## amorphous indium-gallium oxide (1:5 In:Ga), Ga atom (bonded to 5 O; 3.11 Å from the defect) at interstitial H (charge -1; as H on metal; nearest metals Ga at 1.5 Å, In at 2.2 Å, Ga at 2.7 Å, Ga at 3.1 Å and Ga at 3.2 Å)
HSE06 on r²SCAN geometries results
remark: such values missed their lab check; a learned potential made the glass; usually not the lowest form at this charge
⁷¹Ga quadrupolar coupling constant C_Q: 8.1 MHz

## amorphous 2:3:1 indium-gallium-zinc oxide, Ga atom (bonded to 6 O at 1.92 to 2.26 Å), quenched, defect-free, sample ID 4
LAK on r²SCAN geometries results
remark: such values missed their lab check; a learned potential made the glass; the sign means little, as η is near 1
⁷¹Ga quadrupolar coupling constant C_Q: -11.8 MHz

## amorphous Ga-Zn oxide (Ga:Zn = 5:1), Ga atom (bonded to 4 O; to 5 O without the defect; 3.78 Å from the defect) at an O vacancy holding one H (charge -1; as H on metal; the missing O was bonded to 3 Ga and 1 Zn; nearest metals Ga at 1.6 Å, Ga at 1.7 Å, Ga at 2.3 Å, Zn at 2.6 Å and Ga at 3.4 Å)
DFT-r2SCAN results
remark: such values missed their lab check; a learned potential made the glass; metals trap two of the electrons
⁷¹Ga quadrupolar coupling constant C_Q: -20.8 MHz
ηQ: 0.52

## amorphous In-Ga oxide (In:Ga = 1:1), Ga atom (bonded to 5 O at 1.88 to 2.27 Å), defect-free, quenched sample 7
LAK on r²SCAN geometries results
remark: such values missed their lab check; a learned potential made the glass
⁷¹Ga quadrupolar coupling constant C_Q: -17.4 MHz

## low-density amorphous InGaZnO4 (5.53 g/cm³), Ga atom (bonded to 4 O; to 5 O without the defect; 2.26 Å from the defect) at an O vacancy (charge +2; the missing O was bonded to 1 In, 1 Ga and 2 Zn; nearest metals Zn at 1.5 Å, Ga at 2.3 Å, In at 2.4 Å, Ga at 3.2 Å and Zn at 3.3 Å)
LAK on r²SCAN geometries results
remark: such values missed their lab check; a learned potential made the glass; the sign means little, as η is near 1
⁷¹Ga quadrupolar coupling constant C_Q: -13.8 MHz

## Ga2O3 (amorphous), Ga atom (bonded to 4 O and 1 H; to 5 O without the defect; 2.02 Å from the defect) at an O vacancy holding one H (charge +1; as H on metal; the missing O was bonded to 3 Ga; nearest metals Ga at 2.0 Å, Ga at 2.0 Å, Ga at 2.2 Å, Ga at 3.1 Å and Ga at 3.3 Å)
LAK on r²SCAN geometries results
remark: such values missed their lab check; a learned potential made the glass
⁷¹Ga quadrupolar coupling constant C_Q: 13.9 MHz

## amorphous 1:2:1 indium-gallium-zinc oxide, Ga atom (bonded to 4 O; 3.96 Å from the defect) at an O vacancy (charge 0; the missing O was bonded to 1 In, 1 Ga and 1 Zn; nearest metals Ga at 1.7 Å, Zn at 1.7 Å, In at 2.9 Å, Ga at 3.1 Å and Ga at 3.2 Å)
DFT-r2SCAN results
remark: such values missed their lab check; a learned potential made the glass; includes a lasting rearrangement of the glass; the sign means little, as η is near 1
⁷¹Ga quadrupolar coupling constant C_Q: -10.1 MHz
ηQ: 0.94

## amorphous 1:3:6 indium-gallium-zinc oxide, Ga atom (bonded to 5 O; 3.44 Å from the defect) at an O vacancy holding one H (charge -1; as H on metal; the missing O was bonded to 1 In, 1 Ga and 2 Zn; nearest metals Zn at 1.9 Å, Zn at 2.0 Å, Ga at 2.0 Å, In at 2.2 Å and Zn at 2.8 Å)
HSE06 on r²SCAN geometries results
remark: such values missed their lab check; a learned potential made the glass; it may ionize in a larger cell; metals trap two of the electrons, and in HSE06 such forms are almost never as stable as charge +1
⁷¹Ga quadrupolar coupling constant C_Q: -15.2 MHz

## amorphous 2:1:1 indium-gallium-zinc oxide, Ga atom (bonded to 5 O at 1.88 to 2.10 Å) (the lower in coupling of 2 such), quenched, defect-free, sample ID 8
r²SCAN with semicore states results
remark: such values missed their lab check; a learned potential made the glass
⁷¹Ga quadrupolar coupling constant C_Q: -20.2 MHz

## amorphous 1:3:2 indium-gallium-zinc oxide, Ga atom (bonded to 4 O; 2.41 Å from the defect) at interstitial H (charge -1; as a hydroxyl; nearest metals Ga at 2.4 Å, Zn at 2.4 Å, In at 2.7 Å, Ga at 3.0 Å and Ga at 3.0 Å)
HSE06 on r²SCAN geometries results
remark: such values missed their lab check; a learned potential made the glass; metals trap two of the electrons, and in HSE06 such forms are almost never as stable as charge +1
⁷¹Ga quadrupolar coupling constant C_Q: 14.8 MHz

## amorphous gallium-zinc oxide (1:1 Ga:Zn), Ga atom (bonded to 4 O at 1.80 to 1.90 Å) (the higher in coupling of 2 such), quenched, defect-free, sample ID 4
r²SCAN with semicore states results
remark: such values missed their lab check; a learned potential made the glass; the sign means little, as η is near 1
⁷¹Ga quadrupolar coupling constant C_Q: 15.0 MHz

## amorphous gallium-zinc oxide (1:2 Ga:Zn), Ga atom (with a share of the trapped electrons; neighbours O at 1.83, 1.91 and 1.91 Å; nearest metal Ga at 2.52 Å; 1.5 Å from the defect) at an O vacancy with one H 2.8 Å away (charge -1; as H on metal; the missing O was bonded to 3 Ga; the metals nearest to the vacant site are Ga at 1.5 Å, Ga at 1.6 Å, Ga at 2.5 Å, Zn at 3.3 Å and Zn at 3.7 Å)
DFT-r2SCAN results
remark: such values missed their lab check; a learned potential made the glass; metals trap two of the electrons, and in HSE06 such forms are almost never as stable as charge +1
⁷¹Ga quadrupolar coupling constant C_Q: -25.6 MHz
ηQ: 0.76